- Be2Zn3Se3Te2 [R3m]: MACE-MPA-0+D3(BJ) (machine-learned potential) volume per atom 22.5 A^3/atom
- PbZn4SeTe4 [I4/mmm]: SCAN density of states within about 0.2 eV of the Fermi energy 0.384 states/eV per atom
- AlAsO<sub>4</sub> [F-43m]: PBEsol+U G<sub>H</sub> 31.26 GPa, aggregate Young's modulus Y (VRH) 85.42 GPa, elastic tensor component C<sub>11</sub> 128.4 GPa, elastic tensor component C<sub>12</sub> 95.81 GPa, elastic tensor component C<sub>44</sub> 48.26 GPa
- ordered Zr<sub>0.5</sub>Ti<sub>0.5</sub>Sb [R-3m]: r2SCAN+SOC E<sub>f</sub> -0.54 eV atom⁻¹
- Na<sub>2</sub>PbCdCl<sub>6</sub> [R3], +1.5% uniaxial strain along [1-100]: PBEsol+D3 volume per atom 25.0 A^3/atom
- Ba<sub>2</sub>Cd<sub>2</sub>Au<sub>4</sub>ZnCu [C222]: r2SCAN E<sub>f</sub> -0.47 eV atom⁻¹
- GaAl<sub>3</sub>BAs<sub>5</sub> [R3m], on the lattice of InAl3BAs5: r2SCAN mean nearest-neighbour distance 2.376 angstrom, average of the 4 shortest interatomic distances from the Ga site 2.463 angstrom
- Lu<sub>2</sub>HfN<sub>3</sub> [P-3m1]: PET-OMat-S (machine-learned potential) E<sub>f</sub> -1.94 eV atom⁻¹
- Ti<sub>2</sub>V<sub>3</sub> [Fmmm]: HSE06 density of states within about 0.2 eV of the Fermi energy 1.161 states/eV per atom
- MgZrIrIn [F-43m], -1.5% uniaxial strain along [110]: LDA theoretical lowest direct bandgap 1.188 eV
- HfSnPtSe6 [R3], -2.4% biaxial strain in the (0001) plane: rVV10 lowest optical phonon frequency at Γ (imaginary shown as negative) -37.73 1/cm
- MoPd3 [P63/mmc]: vdW-DF-C09 density of states within about 0.2 eV of the Fermi energy 0.942 states/eV per atom